DFT results

formula & method & remark & constant-volume specific heat (harmonic approximation, 100 K) [J g⁻¹ K⁻¹] & constant-volume specific heat (harmonic approximation, 150 K) [J g⁻¹ K⁻¹] & constant-volume specific heat (harmonic approximation, 200 K) [J g⁻¹ K⁻¹] & constant-volume specific heat (harmonic approximation, 250 K) [J g⁻¹ K⁻¹] & constant-volume specific heat (harmonic approximation, 300 K) [J g⁻¹ K⁻¹] & constant-volume specific heat (harmonic approximation, 400 K) [J g⁻¹ K⁻¹] \\
\hline
glassy (HfO2)0.608(Nb2O5)0.139(La2O3)0.127(TiO2)0.127 & r2SCAN+rVV10 & a learned potential made the glass & 0.144 & 0.213 & 0.267 & 0.306 & 0.335 & 0.372 \\